First-principles data

Within HSE06-D3//r²SCAN+rVV10, H$_{2}$O on hydroxylated wurtzite ZnO(0001) (5.6 bridging OH/nm²) (molecular adsorption, coverage 0.92 nm⁻²) (remark: not checked against measurements; the slab has an unscreened polarization field; a bond of the surface opens) is found to have an adsorbate binding energy E$_{b}$ (more negative = stronger binding) of -1.19 eV. Within HSE06-D3//r²SCAN+rVV10, SiH2(NEt2)2 adsorbed on bare MgO(100) (molecular adsorption, coverage 0.57 nm⁻²) (remark: not checked against measurements) is found to have an adsorbate binding energy E$_{b}$ (more negative = stronger binding) of -2.41 eV. (benzene)(1,3-cyclohexadiene)ruthenium adsorbed on amorphous Si2N2O with 1.7 NH2, 3.4 OH and 3.4 NH per nm² (coverage 0.85 per nm², intact) was studied in rev-vdW-DF2//r²SCAN+rVV10 (remark: not checked against measurements; one small patch, and a learned potential made the glass; the surface is metastable, as it has a lower form), where its adsorbate binding energy E$_{b}$ (more negative = stronger binding) equals -0.78 eV. Within ωB97M-V//r²SCAN+rVV10, GaEt3 adsorbed on amorphous SiO2 with 4.1 Si-CH3 per nm² (coverage 0.69 per nm², intact) (remark: not checked against measurements; one small patch, and a learned potential made the glass) is found to have an adsorbate binding energy E$_{b}$ (more negative = stronger binding) of -0.82 eV. Within ωB97M-V//r²SCAN+rVV10, pyrrole adsorbed on bare Si(100), with buckled dimers (p(2×2)) (molecular adsorption, coverage 0.85 nm⁻²) (remark: the same calculation in r2SCAN+rVV10 missed its lab check) is found to have an adsorbate binding energy E$_{b}$ (more negative = stronger binding) of -2.01 eV. adsorbed SiH$_{4}$ on an isolated S-deficient MoS$_{2}$ monolayer, one out of every 16 upper-face S atoms being absent (molecular adsorption, coverage 0.72 nm⁻²) was studied in RPA+rSE@PBEsol//r²SCAN+rVV10 (remark: not checked against measurements), where its adsorbate binding energy E$_{b}$ (more negative = stronger binding) equals -0.18 eV. Within rev-vdW-DF2//r²SCAN+rVV10, BuSH adsorbed on bare α-MoO3(010) (molecular adsorption, coverage 0.77 nm⁻²) (remark: not checked against measurements; the gap nearly closes, so it's sensitive to the cell and method) is found to have an adsorbate binding energy E$_{b}$ (more negative = stronger binding) of -0.41 eV. SiHMe3 adsorbed on bare W(110) (molecular adsorption, coverage 0.88 nm⁻²) was studied in vdW-DF2 (remark: the same calculation in r2SCAN+rVV10 missed its lab check; at best metastable, as a reacted form is lower in r2SCAN+rVV10), where its adsorbate binding energy E$_{b}$ (more negative = stronger binding) equals -0.33 eV. Within r²SCAN+rVV10//rev-vdW-DF2, TiI₄* on γ-TiAl(110) with Al termination (remark: the same calculation in rev-vdW-DF2 missed its lab check; the energy of spin polarization is rev-vdW-DF2's; an adsorbed state has a lower form, perhaps behind a barrier; the slab's lower magnetic state isn't used) is found to have an adsorption energy ΔE$_{ads}$ (exothermic negative) of -0.96 eV and a formation energy w.r.t. Ti(s) + HI(g) + H$_{2}$(g) of -5.73 eV. HNMe2 adsorbed on bare α-Al2O3(0001) (molecular adsorption, coverage 0.73 nm⁻²) was studied in ωB97M-V//r²SCAN+rVV10, where its adsorbate binding energy E$_{b}$ (more negative = stronger binding) equals -2.20 eV. Within r²SCAN+rVV10//rev-vdW-DF2, SiF$_{4}$ on Ni/Si-terminated NiSi(111) (remark: the same calculation in rev-vdW-DF2 missed its lab check) is found to have an adsorption energy ΔE$_{ads}$ (exothermic negative) of -0.27 eV and an energy of formation from HF(g), SiH$_{4}$(g) and H$_{2}$(g) of -5.80 eV. Within HSE06-D3//r²SCAN+rVV10, H$_{2}$S on hydroxylated monoclinic HfO$_{2}$($\bar{1}$11) with 2.3 terminal and 2.3 bridging OH per nm² (molecular adsorption, coverage 0.76 nm⁻²) (remark: not checked against measurements) is found to have an adsorbate binding energy E$_{b}$ (more negative = stronger binding) of -0.99 eV. Within rev-vdW-DF2, H2 adsorbed on Ir(111) precovered with 7.8 CH per nm² (1.03 nm² cell) (remark: this method missed its lab check on clean surfaces) is found to have an adsorption energy ΔE$_{ads}$ (exothermic negative) of -0.13 eV and a change in adsorption energy relative to the clean surface (positive = weaker binding) of -0.08 eV. SiMe3(NHSiMe3) adsorbed on bare InP(110) (molecular adsorption, coverage 0.68 nm⁻²) was studied in RPBE-D3//r²SCAN+rVV10 (remark: the same calculation in r2SCAN+rVV10 missed its lab check), where its adsorbate binding energy E$_{b}$ (more negative = stronger binding) equals -0.75 eV. Within RPBE-D3//r²SCAN+rVV10, adsorbed BF$_{3}$ on a hydroxylated rutile SnO$_{2}$(110) slab with 4.7 terminal OH and 4.7 bridging OH per square nanometre (molecular adsorption, coverage 0.78 nm⁻²) (remark: not checked against measurements; depends on the slab's thickness; a bond of the surface opens) is found to have an adsorbate binding energy E$_{b}$ (more negative = stronger binding) of -0.81 eV. SiH4 adsorbed on amorphous Ta2O5 with 4.7 OH per nm² (coverage 0.79 per nm², intact) was studied in rev-vdW-DF2//r²SCAN+rVV10 (remark: not checked against measurements; one small patch, and a learned potential made the glass; the surface is metastable, as it has a lower form), where its adsorbate binding energy E$_{b}$ (more negative = stronger binding) equals -0.33 eV. Within ωB97M-V//r²SCAN+rVV10, Ru(EtCp)2 adsorbed on bare bixbyite Y2O3(111) (coverage 0.52 per nm², intact) (remark: not checked against measurements) is found to have an adsorbate binding energy E$_{b}$ (more negative = stronger binding) of -1.48 eV. Within ωB97M-V//r²SCAN+rVV10, SO$_{2}$ on β-Si$_{3}$N$_{4}$(0001) with surface coverages of 6.0 NH$_{2}$/nm² and 6.0 NH/nm² (molecular adsorption, coverage 0.67 nm⁻²) (remark: not checked against measurements) is found to have an adsorbate binding energy E$_{b}$ (more negative = stronger binding) of -0.52 eV. Within r²SCAN+rVV10//rev-vdW-DF2, CO on Al/Sc-terminated Al$_{3}$Sc(111) (remark: the same calculation in rev-vdW-DF2 missed its lab check; some starts fell apart, so it may be short-lived) is found to have an adsorption energy ΔE$_{ads}$ (exothermic negative) of -1.15 eV and an energy of formation from CH$_{4}$(g), H$_{2}$O(g) and H$_{2}$(g) of 1.92 eV. SiH$_{3}$OC(CH$_{3}$)(CHC(CH$_{3}$)(O)) on CoSi$_{2}$(110), mixed Co/Si termination was studied in optB88-vdW//rev-vdW-DF2 (remark: the same calculation in rev-vdW-DF2 missed its lab check; a lower, chelated state may have been missed; some starts fell apart, so it may be short-lived), where its adsorption energy ΔE$_{ads}$ (exothermic negative) equals -1.95 eV and its energy of formation from CH$_{4}$(g), H$_{2}$O(g), SiH$_{4}$(g) and H$_{2}$(g) equals 3.05 eV. MgCp2 adsorbed on bare rutile TiO2(110) (coverage 0.87 per nm², intact) was studied in rev-vdW-DF2//r²SCAN+rVV10 (remark: not checked against measurements; partly dissociated, with a bond stretched by over 18%; depends on the slab's thickness), where its adsorbate binding energy E$_{b}$ (more negative = stronger binding) equals -1.54 eV. Mo(110) with adsorbed MoO$_{2}$Cl was studied in r²SCAN+rVV10//rev-vdW-DF2 (remark: the same calculation in rev-vdW-DF2 missed its lab check; some starts fell apart, so it may be short-lived), where its adsorption energy ΔE$_{ads}$ (exothermic negative) equals -5.95 eV and its ΔE$_{f}$ [Mo(s), HCl(g), H$_{2}$O(g), H$_{2}$(g) reference] equals -4.00 eV. N$_{2}$O adsorbed on the clean RuAl(110) surface (molecular adsorption, coverage 1.00 nm⁻²) was studied in r²SCAN+rVV10 (remark: this method missed its lab check; at best metastable, as a reacted form is lower in r2SCAN+rVV10), where its adsorbate binding energy E$_{b}$ (more negative = stronger binding) equals -1.18 eV. acetone adsorbed on bare Cu(111) (molecular adsorption, coverage 1.14 nm⁻²) was studied in rev-vdW-DF2 (remark: the same calculation in r2SCAN+rVV10 missed its lab check), where its adsorbate binding energy E$_{b}$ (more negative = stronger binding) equals -0.45 eV.